InAl₂P₃ in Imm2, (0 1 0) slab, thickness t = 17.8 Å; DFT-HSE06; calculated minimum direct energy gap: 2.359 eV